compound; space group; case; method; remark; result
the reaction H2O2* → OOH* + H* on Ir(111) precovered with 1.9 hfac per nm²; -; 1.61 nm² cell, hfac: hexafluoroacetylacetonate; harmonic transition-state theory on optB88-vdW//rev-vdW-DF2; "the same calculation in rev-vdW-DF2 missed its lab check on clean surfaces' barriers; an adsorbed state may be short-lived; the barrier may be far too high, as the path may not begin at the reactant's lowest pose; only an estimate, as no saddle converged; may be too fast, as any rise to the separated fragments isn't counted; a reactant or product has no intact minimum; further bonds break past the saddle"; "log10 of the forward rate coefficient in s⁻¹ at 200 °C 7.1; log10 of the forward rate coefficient in s⁻¹ at 300 °C 8.1; log10 of the forward rate coefficient in s⁻¹ at 400 °C 8.9"
silanol-terminated SiO2(101) in the α-cristobalite structure, αOH = 4.9 OH/nm² (single silanols only); -; "reaction O-Si(OEt)3* + O3 → O-Si(OEt)2(OCHMe-OOOH)* (oxidant's insertion; following O-H* + Si(OEt)4 → O-Si(OEt)3* + EtOH; the grafted Si is bonded to one O of the surface), 1.63 nm² cell"; HSE06-D3(BJ)//r²SCAN+rVV10; "not checked against measurements; one determinant describes ozone poorly"; "forward reaction barrier from the adsorbed state 0.66 eV; TS energy vs. separated reactants 0.42 eV; activation energy of the reverse reaction 2.96 eV; overall activation energy, largest rise from any state to a later one 0.66 eV"
inward transport of N at the Al-terminated γ-TiAl(110) surface; -; indices of the four-atom cell, 1.5 N atoms/nm², from its most stable site on the surface to that up to 2.15 Å deep; BEEF-vdW on rescaled rev-vdW-DF2 geometries; not checked against measurements; overall barrier height excluding zero-point energy 1.68 eV
amorphous In2O3; -; "In atom (bonded to 5 O; 2.52 Å from the defect) at an O vacancy with one H 2.6 Å away (charge -1; as H on metal; the missing O was bonded to 4 In; the metals nearest to the vacant site are In at 1.8 Å, In at 2.1 Å, In at 2.3 Å, In at 3.0 Å and In at 3.9 Å)"; DFT-r2SCAN; "not checked against measurements; a learned potential made the glass; it may ionize in a larger cell; metals trap two of the electrons, and in HSE06 such forms are almost never as stable as charge +1; without the cell's charged background, about 0.2 eV higher per unit of positive charge; with the core hole its sign may differ"; "initial-state chemical shift of the In 1s binding energy from its mean in the defect-free film 0.41 eV; ΔEB(In 1s, initial state) with respect to the same site in the defect-free cell 0.13 eV"
pristine GaN(10-10); -; ordered monolayer of the amine C8H19N (R-NH2 → RNH2*, R = octyl), 2.43 molecules per nm², 2 per cell; r²SCAN+rVV10 on rev-vdW-DF2 geometries; "this kind of calculation missed its lab check; such changes were mostly too negative; protons moved, so the layer isn't quite the equation's product"; coating-induced vacuum level shift without band bending -0.84 eV
a single W adatom on two layers of pseudomorphic Re on Ru(0001); -; -; RPBE; "the same calculation in r2SCAN+rVV10 missed its lab check on metal adatoms; the added element's arrangement is assumed"; E_ads (vs. isolated atom, negative = bound) -5.834 eV
the gas-phase dissociative ionization e⁻ + Pt(CO)3(CNMe) → Pt(CO)3⁺ + CNMe + 2 e⁻; -; CNMe: methyl isocyanide; B2GP-PLYP-D3(BJ)//ωB97X-D3(BJ); not checked against measurements; thermochemical threshold Eth(0 K) 9.66 eV
monoclinic ZrO2; P21/c; Al on Zr's site next to interstitial H, charge -1, spin 1/2, about C1 symmetry, nucleus: Zr with 7 O at 2.07 to 2.32 Å, 3.32 Å from the atom with the most spin; DFT-HSE06; "hardly checked against measurements for such a metal; this charge is never the stable one; much of the isotropic part may be the PAW potential's error; the isotropic part is numerically unsure by about 3 MHz; the orbital term is left out, and may be large; the isotropic part lacks core polarization"; ⁹¹Zr isotropic hyperfine coupling constant 13.6 MHz
germanium vacancy (V_Ge) in the vicinity of the Ge(001)-Al2O3 interface; -; 0.6 Å into the Ge from interface 1, the upper (001) face of Ge against Al2O3, at a site bonded to 2 Ge + 2 O; DFT-HSE06; "one site in one model; the carrier is trapped on other atoms nearby; its rebonding leaves an atom further out short of a bond"; "net spin moment, q = -1 1 Bohr magnetons; smallest Ge-Ge interatomic distance across the vacant site (charge state -1) 2.85 Å; maximum on-site spin moment from Hirshfeld partitioning, on Ge, charge state -1 0.40 Bohr magnetons"
initially clean α-Al2O3(1-102) surface with 1.6 O atoms per nm² each replaced by 2 F; -; 1.22 nm² cell; r²SCAN+rVV10; a rebuilt layer, which a real surface needn't reach; "pre-modification mean Bader charge of surface Al that becomes bonded to 1 added F 2.59 e; mean Bader charge of surface Al bonded to 1 added F, after modification 2.60 e; mean Al–O back-bond length before modification, for back bonds that stay intact, surface Al bonded to 1 of the added F 1.909 Å; final mean length of surviving Al–O back bonds at surface Al coordinated by 1 added F 1.884 Å"
monoclinic HfO2; P21/c; complex formed by nitrogen at the oxygen position and niobium at the hafnium position, charge +1, spin 1/2, on the O site with 3 Hf at a mean 2.08 Å, about C1 symmetry, nucleus: O with 3 Hf at 2.04 to 2.13 Å, 2.79 Å from the atom with the most spin; DD-PBE0 on HSE06 geometries; "this charge is never the stable one; the sign means little, as η is near 1"; oxygen-17 quadrupole coupling constant (QCC) 0.61 MHz
Ga substituting for Ag at the Σ9 (221)[1-10] symmetric tilt grain boundary in fcc Ag; -; one Ga atom per 0.51 nm² of boundary, pulled along its normal at 0 K with the lateral lattice held, 80-site bicrystal 5.8 Å across at its narrowest with boundaries 14 Å apart; RPBE; "not checked against measurements; too small to tell from the scatter between runs"; theoretical tensile strength change compared with the solute-free boundary -5.2 %
aqueous SiF2-NH in the ring SiF2NH(SiH2NH)3; -; before any attack on the bond shown by the dash; ωB97M-V/SMD//B3LYP-D4; -; "Wiberg bond order (WBO) of the silicon–nitrogen bond to the leaving group 0.81; q_IAO(central Si) 1.96 e; IAO charge q(N) of the leaving atom -1.21 e; HOMO energy -9.672 eV; E_LUMO (possibly a diffuse state) 0.841 eV"
a-Si2N2O; -; reaction Si-O + H2S → Si-SH + H-O of one molecule with one Si-O bond, at one 1.61 Å bond picked as typical, with the attacked Si bonded to 1 O and 3 N, and the leaving O to 2 Si at an angle of 163° to the bond; transition-state theory on r²SCAN+rVV10; "not checked against measurements; a learned potential made the glass; other bonds change too; may be several orders of magnitude too high; the highest of 2 saddles; includes the molecule's move from another atom, where it may react more easily; a higher saddle may lie on the way; no tunnelling or back reaction"; log10 of the first-order rate constant in s⁻¹ at 25 °C for a molecule adjacent to the bond -32.3
β-Si3N4(0001) with 6.0 NH2 and 6.0 NH per nm²; -; "etch step (*N)2(*NH)Ge(NH2) + HF(g) + H2O(g) → (*N)2(*NH)GeF + H2O(g) + NH3(g) (HF replacing NH2, with H2O as the proton's relay; Ge in place of the reacting Si atom), 1.50 nm² cell"; RPBE//r²SCAN+rVV10; not checked against measurements; E_coads (both molecules before reaction, negative when bound) -0.72 eV
gas-phase ligand-exchange reaction TaH2Br3 + SiH4 → TaH3Br2 + SiH3Br; -; -; transition-state theory with Eckart tunneling on CCSD(T)//ωB97X-D3(BJ); "not checked against measurements; its basis overbinds saddles with such heavy atoms, so the barrier is probably too low"; "log10 k at 100 °C (high-pressure limit, k in cm³ molecule⁻¹ s⁻¹) -24.5; log10 k at 200 °C (high-pressure limit, k in cm³ molecule⁻¹ s⁻¹) -22.1; log10 k at 300 °C (high-pressure limit, k in cm³ molecule⁻¹ s⁻¹) -20.6; log10 k at 400 °C (high-pressure limit, k in cm³ molecule⁻¹ s⁻¹) -19.4"
rutile TiO2; -; technetium at the titanium position, net spin 1 μB at charge +2 and 2 μB at charge +1; DD-r²SCAN; "depends on the cell's size; from an extrapolated curve; such barriers missed their lab check, and real ones can be far lower"; classical activation energy for electron capture at charge +2, from the CC diagram 0.47 eV
V_O in low-density a-InGaZnO4 (5.53 g/cm³); -; mean over sites; HISS + transition-state theory with r²SCAN prefactors; "a learned potential made the glass; not checked against measurements"; log10(k/s⁻¹) for the lowest-barrier vacancy jump at 100 °C, q = +2 2.4
amorphous In-Ga-Zn oxide (In:Ga:Zn = 3:1:1); -; "In atom (bonded to 6 O; 3.47 Å from the defect) at interstitial H (charge -1; as H on metal; nearest metals Zn at 1.6 Å, In at 1.9 Å, In at 3.0 Å, In at 3.4 Å and In at 3.5 Å)"; HSE06 on r²SCAN geometries; "such values missed their lab check, which had only other elements; a learned potential made the glass; usually not the lowest form at this charge"; ¹¹⁵In NQCC (C_Q) -148 MHz
amorphous In-Zn oxide (In:Zn = 1:3); -; Zn atom (bonded to 5 O at 2.02 to 2.13 Å), defect-free, quenched sample 5; r²SCAN with semicore states; "such values missed their lab check; a learned potential made the glass; the sign means little, as η is near 1"; QCC C_Q for Zn-67 5.8 MHz
H-decorated V_P near the In-terminated interface of Al2O3 on InP(001); -; 2.0 Å into the InP from interface 1, the upper cation-terminated (001) face of InP against Al2O3; DFT-HSE06; "one site in one model; this method missed its lab check"; isotropic 115In hyperfine splitting constant of the atom bearing the most spin density, in the +1 charge state 4629.0 MHz
amorphous oxide of In and Zn in the atomic ratio 2:1; -; "O atom (of a hydroxyl; neighbours Zn at 2.12 Å (which has 4 O), In at 2.17 Å (6 O), In at 2.30 Å (6 O); H at 0.979 Å; 0.98 Å from the defect) at interstitial H (charge -1; as a hydroxyl; nearest metals Zn at 2.5 Å, In at 2.5 Å, Zn at 2.5 Å, In at 2.9 Å and Zn at 3.1 Å)"; HSE06 on r²SCAN geometries; "such values missed their lab check; a learned potential made the glass; it may ionize in a larger cell; metals trap two of the electrons, and in HSE06 such forms are almost never as stable as charge +1"; "electric quadrupole coupling constant C_Q of the O-17 nucleus -5.29 MHz; electric field gradient asymmetry parameter 0.74"
monoclinic Ga2O3; -; vanadium at the gallium position, on the Ga site with 4 O neighbours at a mean 1.84 Å, net spin 0 μB at charge +2 and 1 μB at charge +1, in a metastable form at charge +1; DFT-HSE06; such barriers missed their lab check, and real ones can be far lower; "classical activation energy for electron capture at charge +2, from the CC diagram 0.18 eV; electron capture barrier from Marcus theory (initial charge state +2) 0.19 eV"
wurtzite Al0.86Sc0.14N(0001) thin film sandwiched between MoSi2(110) electrodes under short-circuit conditions; -; 8 cation planes thick, ordered alloy with zigzag chains of the rarer cation, tetragonal MoSi2 strained to fit the film, abrupt single-domain model; RPBE on r²SCAN+rVV10 geometries; "not checked against measurements; the electrode is strained by up to 7.5%; an electrode reconstructed"; Ez in the film (+z along the out-of-plane polarization) 1.4 MV/cm